DFT-r2SCAN gives the (1 1 0) surface plane of Sc-Mn-Fe-Ru compound Sc<sub>2</sub>MnFeRu<sub>2</sub> (Ama2) a specific surface energy of 2.0 J/m^2.
r2SCAN+rVV10 gives Mo<sub>5</sub>O<sub>14</sub>F<sub>2</sub> (0 1 0) (Cm) a specific surface energy of 0.2 J/m^2.
DFT-r2SCAN predicts that the (1 1 3) surface plane of Mo-Mn compound MoMn (Cmme) has a specific surface energy of 2.3 J/m^2.
DFT-r2SCAN predicts that Fe<sub>3</sub>Ni<sub>24</sub>Ge<sub>4</sub>Sb (1 0 0) (Pm-3m) has a specific surface energy of 2.3 J/m^2.
DFT-r2SCAN predicts that the (02-21) surface of millerite (NiS) (R3m) has a specific surface energy of 0.7 J/m^2.
r2SCAN+rVV10 gives the (40-1) surface of VSI (C2/m) a specific surface energy of 0.3 J/m^2.
DFT-r2SCAN gives the (1 1 0) surface plane of manganese titanium silicide (Mn<sub>2</sub>TiSi) (I4/mmm) a specific surface energy of 1.8 J/m^2.
DFT-r2SCAN gives the (1 1 1) surface plane of Fe-Ni compound FeNi<sub>7</sub> (Fm-3m) a specific surface energy of 2.2 J/m^2.